a free-standing (111) film of 3 cation layers cut from polar orthorhombic (Pca21) ZrO2, polar axis c, with 4 H2O taken up on each face per 46 Å² cell / one-shot HSE06 on r2SCAN+rVV10 orbitals and geometries (remark: this method missed its lab check; some molecules are loosely bound and turn easily; sensitive to the arrangement of H; the k-mesh can miss a band edge) / ionization energy from the bulk VBM at the positive polar surface 6.34 eV / bulk-referenced ionization potential of the negatively polarized surface 6.84 eV
t-Hf0.5Zr0.5O2 (001) slab in vacuum (P42/nmc, 7 cation layers), indexed with a = 3.6 Å, b = 3.6 Å, c = 5.2 Å, alternating Hf/Zr layers, no adsorbates / one-shot HSE06 on r2SCAN+rVV10 orbitals and geometries (remark: this method missed its lab check; the k-mesh can miss a band edge) / ionisation energy from the bulk band edge (mean of both faces) 8.96 eV
free-standing (110) slab of monoclinic (P21/c) HfO2 with 4 cation layers, uncovered surfaces / one-shot HSE06 on r2SCAN+rVV10 orbitals and geometries (remark: this method missed its lab check; the k-mesh can miss a band edge) / ionisation energy from the bulk band edge (mean of both faces) 6.98 eV